DFT results

double perovskite MgLa2GeO6 (at a pressure of 15 GPa) was studied in PBE0, where its softest optical mode frequency at q = 0 (negative if unstable) equals 44.14 cm-1.
Within r2SCAN meta-GGA, In3ScO6 (R-3) (on the lattice of Y3ScO6) is found to have a softest optical mode frequency at q = 0 (negative if unstable) of 89.87 cm-1, an average electronic part of the relative permittivity of 4.590, a static refractive index n(0) averaged over directions of 2.142 and a n_e − n_o of -0.052.
Ti3Si (Pm-3n, no. 223) was studied in PET-OMat-S (machine-learned potential), where its softest optical mode frequency at q = 0 (negative if unstable) equals 154.6 cm-1.
Within HSE12s, Ge3Si5 (R3m, no. 160) (under uniaxial strain of +1.6% in the [0001] direction, other dimensions fixed) is found to have a softest optical mode frequency at q = 0 (negative if unstable) of 67.07 cm-1.
Sr2AuAs (R3m, no. 160) was studied in PET-MAD-S 1.6 (machine-learned potential), where its softest optical mode frequency at q = 0 (negative if unstable) equals 57.69 cm-1, its average lattice thermal conductivity at 300 K equals 1.131 W/m-K, its basal-plane (⊥ c) lattice thermal conductivity at T = 300 K equals 1.136 W/m-K, its lattice contribution to the c-axis thermal conductivity at 300 K equals 1.121 W/m-K and its isotropic average of the lattice thermal conductivity tensor at 300 K in the absence of isotopic disorder equals 1.132 W/m-K.
Within rVV10, NbS2 (niobium(IV) sulfide) (P63/mmc, no. 194) (at the lattice parameters of NbSe2) is found to have a softest optical mode frequency at q = 0 (negative if unstable) of 11.30 cm-1.
RbIrSe2 (R-3m, no. 166) was studied in PET-OMAD-S (machine-learned potential), where its softest optical mode frequency at q = 0 (negative if unstable) equals 73.65 cm-1, its average lattice thermal conductivity at 300 K equals 3.110 W/m-K, its basal-plane (⊥ c) lattice thermal conductivity at T = 300 K equals 4.131 W/m-K, its lattice contribution to the c-axis thermal conductivity at 300 K equals 1.070 W/m-K and its isotropic average of the lattice thermal conductivity tensor at 300 K in the absence of isotopic disorder equals 3.181 W/m-K.
Within r2SCAN+D3(BJ), Zr2Se3Te (P3m1, no. 156) (at the lattice parameters of Pt2Se3Te) is found to have a softest optical mode frequency at q = 0 (negative if unstable) of 69.05 cm-1.
Within MACE-MPA-0+D3(BJ) (machine-learned potential), Ca2P2O7 (dicalcium pyrophosphate) (C2/m, no. 12) is found to have a softest optical mode frequency at q = 0 (negative if unstable) of 88.36 cm-1.
LaRuNiP2 (I-4m2, no. 119) was studied in MACE-MPA-0 (machine-learned potential), where its softest optical mode frequency at q = 0 (negative if unstable) equals 63.54 cm-1.
Within r2SCAN meta-GGA, BeZnGeSiAs4 (I-4, no. 82) is found to have a softest optical mode frequency at q = 0 (negative if unstable) of 99.58 cm-1.
Within r2SCAN meta-GGA, ZrNbV4 (F-43m) (-1% uniaxial strain along [111]) is found to have a softest optical mode frequency at q = 0 (negative if unstable) of 153.4 cm-1.
SrMg4Sc (F-43m) (+2.4% uniaxial strain along [110]) was studied in PET-OMat-S (machine-learned potential), where its softest optical mode frequency at q = 0 (negative if unstable) equals 99.91 cm-1.
L12 Fe3Ge (biaxial ε_∥ = -0.8%, (001) plane) was studied in GGA-PBEsol, where its softest optical mode frequency at q = 0 (negative if unstable) equals 173.4 cm-1.
Within GGA-PBEsol, RbPN2 (Fd-3m, no. 227) is found to have a softest optical mode frequency at q = 0 (negative if unstable) of -115.6 cm-1, an average electronic part of the relative permittivity of 4.570, a static refractive index n(0) averaged over directions of 2.138 and a n_e − n_o of 0.000.
Within r2SCAN meta-GGA, hexagonal Mn3Ge (uniaxially strained by -1.5% along [0001]) is found to have a softest optical mode frequency at q = 0 (negative if unstable) of 111.8 cm-1.